Calculated properties

According to DFT-PBEsol, neutral interstitial Li in BaIrO6Rh (space group P312, No. 149) (27 atoms per supercell) (remark: doubtful: the average over energy may be far from the value at the Fermi level itself, and can even change the other way) has a density of states within about 0.4 eV of the Fermi level of 0.709 states/eV per atom.
At the MS-PBEl level, La2LiMgRh2Si4 (space group C222, No. 21) shows a density of states within about 0.4 eV of the Fermi level of 0.592 states/eV per atom.
According to r²SCAN+SOC, neutral interstitial B in PtSi2Ti2 (space group P4/mbm, No. 127) (30 atoms per supercell) has a density of states within about 0.4 eV of the Fermi level of 0.496 states/eV per atom.
At the optB88-vdW level, Pd3Se2Te8Ti2 (space group P3m1, No. 156) shows a density of states within about 0.4 eV of the Fermi level of 0.611 states/eV per atom.
According to r²SCAN+rVV10, BC2Ga3Ni9 (space group P-3m1, No. 164) has a density of states within about 0.4 eV of the Fermi level of 0.511 states/eV per atom.
According to DFT-PBEsol, a neutral Au monovacancy in AuFe2Hf5 (space group I4/mcm, No. 140) (32 atoms per supercell) has a density of states within about 0.4 eV of the Fermi level of 0.919 states/eV per atom.
At the OFR2 level, AlC2Hf4Se (space group P-6m2, No. 187) shows a density of states within about 0.4 eV of the Fermi level of 0.246 states/eV per atom.
According to HSEsol, a 2D sheet of AgBrCl (remark: doubtful: the run may have ended in a false, metastable or unconverged electronic or spin state) has a density of states within about 0.4 eV of the Fermi level of 0.701 states/eV per atom.
At the SCAN level, As2ScTi3 (space group I4mm, No. 107) shows a density of states within about 0.4 eV of the Fermi level of 0.785 states/eV per atom.
At the DFT-PBEsol level, a substitutional In impurity at the Si site in Co2HfSi2 (space group I4/mmm, No. 139) (1 in every 10 substituted) shows a density of states within about 0.4 eV of the Fermi level of 0.590 states/eV per atom.
According to SCAN, Sc substituting for Nb in C40 NbSi2 (space group P6222) (16.7% Sc) has a density of states within about 0.4 eV of the Fermi level of 0.255 states/eV per atom.
At the hybrid DFT (HSE06) level, a neutral vanadium monovacancy (next to 6 N) in CN4Ti3V2 (space group I4mm, No. 107) (50 atoms per supercell) shows a density of states within about 0.4 eV of the Fermi level of 0.345 states/eV per atom.